Computed values

compound  symmetry  system  functional  mean nearest-neighbour distance [Å]  average distance from the K site to its 20 nearest neighbors [Å]
CsKLi4AsP  Pmm2  on the lattice of CsRbLi4AsP  HSE  2.769  3.935